{"formula": "O-vacancy defect near the interface of an amorphous SiO2 film on amorphous InGaZnO4", "case": "a-InGaZnO4 side of interface 1, d = 6.4 Å", "xc": "DFT (r2SCAN)", "remark": "one site in one model; one charge is only metastable; the glass itself may hold the carrier; the defect moves or rebonds away from this site; a lower structure may be missing; the same calculation in HSE06 missed its lab check", "trap energy E_T − E_V for the +2/0 transition, with respect to the a-InGaZnO4 valence band [eV]": 2.22}
{"formula": "monoclinic ZrO2", "sg": "P21/c", "case": "C on O's site next to Hf on Zr's site, charge +3, spin 1/2, on the O site with 3 Zr at a mean 2.09 Å, about C1 symmetry, nucleus: Zr with 7 O at 2.09 to 2.23 Å, 2.92 Å from the atom with the most spin", "xc": "PBEsol on HSE06 geometries", "C_Q(⁹¹Zr) [MHz]": 25.9, "spin density integrated over the atom's Voronoi cell [electrons]": 0.013}
{"formula": "tetragonal diplatinum silicide (Pt2Si)", "sg": "I4/mmm", "case": "free-standing [110] nanowire (d = 0.92 nm), Pt16Si8 per period, 24 atoms in total", "xc": "PBEsol on rescaled r2SCAN geometries", "remark": "not checked against measurements", "energy per atom relative to the bulk crystal at 0 K [eV per atom]": 0.789, "excess energy normalized by the nominal surface area at 0 K [J/m2]": 1.89}
{"formula": "amorphous In-Zn oxide (In:Zn = 5:1)", "case": "O atom (bonded to 2 In and 2 Zn; 2.97 Å from the defect) at an O vacancy holding one H (charge -1; as H on metal; the missing O was bonded to 3 In; nearest metals In at 1.7 Å, In at 2.0 Å, In at 2.3 Å, In at 2.9 Å and Zn at 3.4 Å)", "xc": "HSE06 on r2SCAN geometries", "remark": "such values missed their lab check; a learned potential made the glass; the structure isn't a minimum in HSE06; it may ionize in a larger cell; metals trap two of the electrons, and in HSE06 such forms are almost never as stable as charge +1", "oxygen-17 quadrupolar coupling C_Q [MHz]": 2.49}
{"formula": "anatase cell of 16 TiO2 units with 1 Al and 1 V occupying Ti positions", "case": "lowest-energy config. found, stress = 0, SG Pm, ideal anatase axes a ≤ b", "xc": "PBEsol on r2SCAN+rVV10 geometries", "remark": "not checked against measurements", "mean Born dynamical charge of titanium in the a direction [e]": 6.50, "average Ti Born charge Z* parallel to b [e]": 6.39, "average c-axis Born charge of titanium [e]": 5.67, "mean Born dynamical charge of aluminum in the a direction [e]": 4.39, "average Al Born charge Z* parallel to b [e]": 3.66, "average c-axis Born charge of aluminum [e]": 3.38}
{"formula": "the reaction Ni(tmeda)Cl* + Al(CH3)3Cl* → Ni(tmeda)(CH3)Cl* + Al(CH3)2Cl* on Al-terminated NiAl(100)", "case": "tmeda: tetramethylethylenediamine", "xc": "optB88-vdW//rev-vdW-DF2", "remark": "the same calculation in rev-vdW-DF2 missed its lab check; a bond is so stretched that an adsorbate may be little more than its pieces; close to its periodic image, so may depend on the cell's size; the barrier may be far too high, as the path may not begin at the reactant's lowest pose; only an estimate, as no saddle converged", "reaction barrier referenced to the separately adsorbed reactants [eV]": 0.86}
{"formula": "amorphous In-Ga-Zn-O (In:Ga:Zn = 2:1:2)", "case": "O atom (bonded to 1 In, 1 Ga and 2 Zn at 1.89 to 2.46 Å), sample 6, generated by quenching, no defect introduced", "xc": "LAK on r2SCAN geometries", "remark": "such values missed their lab check; a learned potential made the glass", "oxygen-17 quadrupolar coupling C_Q [MHz]": -2.08}
{"formula": "reaction Ru(C6H6)(chd)* + O* → Ru(cyclo[CCHCHCHCHCH])(chd)* + OH* on Ru(0001) precovered with 7.5 O per nm²", "case": "1.59 nm² cell, chd: 1,3-cyclohexadiene", "xc": "harmonic transition-state theory on RPBE//rev-vdW-DF2", "remark": "a lower path, on which other bonds change too, may exist; may be too fast, as any rise to the separated fragments isn't counted", "log₁₀(k_1/s⁻¹), forward step, per site with θ = 1 for each adsorbed reactant, T = 200 °C": 3.3, "log₁₀(k_1/s⁻¹), forward step, per site with θ = 1 for each adsorbed reactant, T = 300 °C": 5.0, "log₁₀(k_1/s⁻¹), forward step, per site with θ = 1 for each adsorbed reactant, T = 400 °C": 6.2}
{"formula": "Ge grain-boundary diffusion in the Σ = 11 (113)[1-10] symmetric tilt GB of FCC Ir", "xc": "DFT (r2SCAN)", "remark": "this method missed its lab check", "segregation energy, E_seg, with respect to the most stable bulk site in Ir (negative for attraction) [eV]": -0.57}
{"formula": "ligand-exchange reaction VCl4 + Al(N(CH3)2)3 → V(N(CH3)2)Cl3 + Al(N(CH3)2)2Cl in the gas phase", "xc": "r2SCAN-D4//ωB97X-D3(BJ)", "remark": "not checked against measurements", "298 K reaction enthalpy [kJ mol⁻¹]": -95.4}
{"formula": "CCO* dissociation to C2* + O* on CHC/Rh(211) with 3.7 CHC species/nm²", "case": "1.07 nm² surface supercell", "xc": "r2SCAN+rVV10//rev-vdW-DF2", "remark": "not checked against measurements; the slab's lower magnetic state isn't used", "reaction energy for separately adsorbed reactants and products [eV]": 1.09}
{"formula": "TiSi2", "sg": "Fddd", "case": "dissolved Ca, rich limits set by the pure elements or spontaneous vacancies, ignoring other compounds", "xc": "DFT (r2SCAN)", "remark": "this method missed its lab check", "activation energy for Si-vacancy-mediated diffusion at equilibrium under Ti-rich conditions, referenced to the most stable site [eV]": 1.99, "equilibrium activation energy Q for diffusion via Si vacancies in the Si-rich limit, measured from its lowest-energy site [eV]": 3.64}
{"formula": "gaseous AlH(OSiMe3)", "case": "name: hydrido(trimethylsiloxo)aluminium", "xc": "binary-encounter-Bethe (BEB) theory on G0W0 levels//ωB97X-D3(BJ)", "remark": "this method missed its lab check", "total electron ionization (EI) cross-section maximum [Å²]": 18.2}
{"formula": "Zr migration in bulk fcc Al", "xc": "DFT-PBEsol", "remark": "the same calculation in r2SCAN missed its lab check", "total activation energy for diffusion [eV]": 1.95}
{"formula": "tetragonal zirconium(IV) silicate (ZrSiO4)", "sg": "I41/amd", "case": "pair made of H in an interstitial position and an Al atom occupying a Si lattice site (H(i)–Al(Si)), charge -1, spin 1/2, about C1 symmetry, nucleus: O with 1 Si at 1.61 Å and 2 Zr at 2.21 to 2.22 Å, 2.22 Å from the atom with the most spin", "xc": "PBEsol on HSE06 geometries", "remark": "this charge is never the stable one; the sign means little, as η is near 1", "quadrupolar coupling constant χ of oxygen-17 [MHz]": -2.37}
{"formula": "the transition state for diffusion of N into the Cu(100) surface", "case": "the most weakly bound atom of an adsorbed layer of 5.1 N atoms/nm² (3 per cell), with the others left on the surface, between its most stable site on the surface and that up to 2.15 Å deep", "xc": "rev-vdW-DF2", "lower transverse-mode frequency of nitrogen in the rigid-lattice approximation [cm^-1]": 420, "upper transverse-mode frequency of nitrogen in the rigid-lattice approximation [cm^-1]": 633}
{"formula": "the reaction Ni(CH2CHCH2)(Cp)* → Ni(CH2CCH2)(Cp)* + H* on Si-terminated NiSi2(111) precovered with 7.8 Cl per nm²", "case": "1.15 nm² cell", "xc": "rev-vdW-DF2", "remark": "the surface itself rearranges; the layer rearranges into a higher form than its reference, and a lower one may exist", "d(C–H) at the transition state for the bond being cleaved [angstrom]": 1.88, "modulus of the imaginary harmonic frequency of the transition structure on a rigid slab [cm^-1]": 500, "net QTAIM charge on the adsorbate in the transition state [e]": -0.31, "zero-point energy contribution to the forward activation barrier [eV]": -0.21}
{"formula": "AlN(10-10) with 1 ML OH atop surface Al and 1 ML H atop surface N (one per site)", "case": "band of the O-H stretch of weakly hydrogen-bonded OH bonded to Al (4 modes per cell) at the reacting site before the step O-H* + MoO2Cl2 → O-MoO2Cl* + HCl, 0.9 nm² supercell", "xc": "DFT-PBEsol", "remark": "not checked against measurements; rough, from few k-points", "I_IR per cell (in-plane, x + y) [km/mol]": 690}
{"formula": "5-layer MoSe2 stacked AbA BcB CaC BcB AbA from bottom to top", "case": "atomic planes listed from the bottom, A/B/C for anions and a/b/c for cations", "xc": "DFT (LDA)", "remark": "not checked against measurements", "calculated electronic band gap [eV]": 0.81}
{"formula": "cubic scandium sesquioxide", "sg": "Ia-3", "case": "In(i) diffusion, path: the lowest for long-range travel, charge +3", "xc": "hybrid DFT (HSE06)", "remark": "not checked against measurements", "migration energy ΔE_m [eV]": 1.39}
{"formula": "gallium mononitride (GaN)", "case": "pair made of a Sc atom occupying a Ga lattice site and a F atom occupying a N lattice site (Sc(Ga)–F(N)), total magnetic moment 0 μB for q = +2 and 1 μB for q = +1", "xc": "DD-r2SCAN + one-dimensional multiphonon theory with HSE06 coupling", "remark": "one charge is never the lowest (negative U); one vibration describes it poorly; from an extrapolated curve; such values missed their lab check badly, and real capture can be far faster", "electron trapping cross-section at 300 K, direct multiphonon mechanism, trap charge +2 before capture [cm²]": 1.8e-13}
{"formula": "Ta(NMe2)5 adsorbed on bare hexagonal La2O3(0001)", "case": "not dissociated, surface concentration 0.83E14 cm-2", "xc": "r2SCAN+rVV10", "shortest bond from adsorbate C to surface La [angstrom]": 3.10, "shortest bond from adsorbate N to surface La [angstrom]": 2.66, "shortest bond from adsorbate H to surface La [angstrom]": 2.67, "shortest bond from adsorbate Ta to surface O [angstrom]": 2.00, "largest Δd(Ta-N) on adsorption [angstrom]": 0.284, "largest Δd(C-N) on adsorption [angstrom]": -0.013}
{"formula": "a-InGaO (In:Ga = 1:5)", "case": "Ga atom (bonded to 5 O at 1.90 to 1.99 Å), sample 6, generated by quenching, no defect introduced", "xc": "r2SCAN with semicore states", "remark": "such values missed their lab check; a learned potential made the glass; the sign means little, as η is near 1", "⁷¹Ga QCC (C_Q) [MHz]": -10.9}
{"formula": "amorphous Ga-Zn oxide (Ga:Zn = 1:5)", "case": "Zn atom (bonded to 4 O; 3.74 Å from the defect) at interstitial H (charge -1; as H on metal; nearest metals Zn at 1.6 Å, Zn at 1.7 Å, Zn at 2.4 Å, Zn at 2.4 Å and Zn at 3.0 Å)", "xc": "DFT (r2SCAN)", "remark": "not checked against measurements; a learned potential made the glass; usually not the lowest form at this charge; without the cell's charged background, about 0.2 eV higher per unit of positive charge; with the core hole its sign may differ", "Zn 1s XPS binding energy shift (initial-state approximation) referenced to the mean of all Zn sites in the defect-free film [eV]": 0.10, "ΔE_B(Zn 1s, initial state) with respect to the same site in the defect-free cell [eV]": -0.02}